Computed values

Cu2 Na1 S6 Sc1 Sr1 Ti1 (space group #4); DFT-r2SCAN; magnetization M: 0.0 μ_B/atom
intermetallic FeCo2Pd3 (space group #123), (1 0 9) facet; DFT-r2SCAN; E_surf: 2.0 J m-2
gadolinium iron nitride Gd2FeN3 (space group #71); DFT-r2SCAN; shear elastic modulus: 114 GPa; E: 281 GPa
Bi1 La1 Mg1 O6 Ti1 (space group #146), (11-20) facet; DFT-r2SCAN; E_surf: 1.2 J m-2
zirconium ruthenium osmium silicide Zr2Ru3OsSi2 (space group #160); a fit to the RPA's screening (on r2SCAN's bands); inverse screening length μ: 1.54 Å⁻¹
potassium bismuth fluoride K2BiF7 (space group #14); DFT-HSE06; calculated minimum vertical gap between the valence and conduction bands: 4.82 eV; bandgap calculated with spin–orbit coupling (SOC): 4.87 eV; mass density: 4.10 g/cm3; energy relative to the most stable decomposition products: -24 meV atom⁻¹
C6 Li2 N2 Ta7 (space group #164); DFT-r2SCAN; area-weighted mean surface energy from the Wulff construction: 0.76 J m-2; percentage of total facet area from the dominant form in the equilibrium morphology: 65 %; flatness of the equilibrium crystal habit: 4.75; elongation of the equilibrium morphology: 1; sphericity (Wulff construction): 0.59; E_f of a 5 nm nanoparticle: -0.687 eV/atom
gadolinium magnesium hafnium oxide Gd2MgHfO6 (space group #14), (1 1 1) facet, against: GaAs; DFT-r2SCAN; semi-local DFT ionization potential (IP): 6.92 eV; semi-local DFT electron affinity (EA): 2.10 eV
gallium titanium nitride Ga3Ti8N6 (space group #187); DFT-r2SCAN; magnetization M: 0.0 μ_B/atom
rubidium zinc indium fluoride Rb3Zn4InF12 (space group #229); r2SCAN+rVV10; shear elastic modulus: 40 GPa; E: 104 GPa
β-titanium tribromide (space group #193); r2SCAN+rVV10; mass density: 4.23 g/cm3; cohesive energy: 3.78 eV/atom; vs experimental value: TiBr3 (phase not stated): cohesive energy 3.41 eV per atom (heats of formation); TiBr3 (rhombohedral, R-3): density 4.24 g/cm³ (X-ray diffraction)
intermetallic Fe2Au (space group #141); DFT-r2SCAN; largest site-resolved magnetic moment: 3.13 Bohr magnetons; net magnetization: 1.67 T; magnitude of the spin polarization at the Fermi level: 53 %; E(lowest non-FM order) − E(FM): 57 meV per magnetic atom
In5 Sb3 Sn1 Te1 (space group #1); HSE06+D3; calculated minimum vertical gap between the valence and conduction bands: 0.53 eV; mass density: 5.81 g/cm3; energy relative to the most stable decomposition products: 29 meV atom⁻¹
cadmium platinum oxide CdPt3O6 (space group #65), (0 2 1) facet; DFT-r2SCAN; non-dissociative H2O adsorption energy E_ads with the chosen functional: -1.16 eV
cesium palladium gold iodide Cs2PdAuI5 (space group #123), (0 0 1) facet; DFT-r2SCAN (remark: perhaps lowered by a distortion); E_surf: 0.1 J m-2
calcium telluride (space group #194); r2SCAN+rVV10; magnetization M: 0.0 μ_B/atom
CsNi3Ge2Si2 (space group R-3m); r2SCAN+rVV10; percentage of total facet area from the dominant form in the equilibrium morphology: 83 %; elongation of the equilibrium morphology: 1
strontium copper tin phosphide Sr3Cu2Sn2P4 (space group #166); r2SCAN+rVV10; heat of formation: -0.8 eV/atom
As1 In7 P6 (space group #146); HSE06 with spin-orbit coupling; difference between the direct and fundamental band gaps (HSE06+SOC): 0.00 eV; decrease in the HSE06 bandgap on including SOC: 0.05 eV
strontium zinc oxide (space group #62); DFT-r2SCAN; smallest principal value of the conduction-band effective mass tensor: 0.31 m0; m*_e along the heaviest axis: 0.39 m0; CB to CB+1 separation ΔE at the CBM k-point: 1.68 eV; smallest splitting between the lowest and next conduction bands near the conduction band minimum: 1.27 eV; abs(E_c↑ − E_c↓): 0.00 eV; smallest principal effective mass of holes: 0.84 m0
Li6Mg6In6Te17Se (space group P1); DFT-HSE06; calculated minimum vertical gap between the valence and conduction bands: 2.41 eV; bandgap calculated with spin–orbit coupling (SOC): 2.16 eV
Be1 O7 Si2 Sn2 (space group #113); DFT-r2SCAN; ε_∞ (r2SCAN): 3.99
Ca1 O6 Sc1 Ti1 Y1 (space group #7); DFT-r2SCAN; bulk modulus B_0: 183 GPa
magnesium indium nitride Mg4In2N (space group #65), interstitial hydrogen atom (H_i); DFT-r2SCAN; binding energy E_b of one inserted H atom: -0.59 eV; relaxation volume Ω_rel of an interstitial hydrogen atom: 2.6 Å^3
PbLa7GaAl7O24 (space group R3); a fit to the RPA's screening (on r2SCAN's bands); inverse screening length μ: 1.45 Å⁻¹
zinc blende magnesium selenide (space group #216); the study of doping limits (r2SCAN, against HSE06's band edges); E_pin(p-type) − E_VBM: 0.38 eV; E_CBM − E_pin for n-type doping: -0.75 eV; max(n-type doping limit below CBM, p-type doping limit above VBM): 0.38 eV
zirconium germanate (space group #141); DFT-r2SCAN; heat of formation: -2.8 eV/atom
HfZrO4 (space group P212121); a fit to the RPA's screening (on r2SCAN's bands); inverse screening length μ: 1.49 Å⁻¹
Al1 Ge1 La1 O6 Sr1 (space group #216); DFT-r2SCAN; CB to CB+1 separation ΔE at the CBM k-point: 0.69 eV; minimum energy spacing between the highest and second-highest valence bands near the band edge: 0.00 eV; smallest principal effective mass of holes: 1.71 m0; hole effective mass in the heaviest direction: 1.71 m0; abs(E_v↑ − E_v↓): 0.00 eV; VB1–VB2 splitting at the VBM: 0.00 eV
hafnium disulphide (space group #72); r2SCAN+rVV10; mass density: 4.77 g/cm3; energy relative to the most stable decomposition products: 444 meV atom⁻¹; cohesive energy: 5.64 eV/atom; vs experimental value: HfS2 (hexagonal, P-3m1): density 6 g/cm³
defect chalcopyrite cadmium thiogallate (space group #82), phosphorus substituting for sulfur (P_S); r2SCAN, against HSE06's band edges; depth of the donor charge transition level from the CBM: 1.97 eV; acceptor CTL w.r.t. VBM: 1.73 eV; ionisation energy of the defect's deepest level with respect to the closer band edge: 1.57 eV; photon energy at the acceptor emission maximum: 1.15 eV; classical capture barrier height in the configuration coordinate diagram: 0.56 eV
As3 Sb1 (space group #8), (1 0 0) facet; r2SCAN+rVV10; E_surf: 0.2 J m-2